First-principles data

## YSc2Al3N6 [P2/m]
rVV10 results
remark: doubtful: it includes the strain energy of another functional's geometry
formation energy referenced to the P2/m phases of YSc5N6 and YAl5N6: 132 meV per atom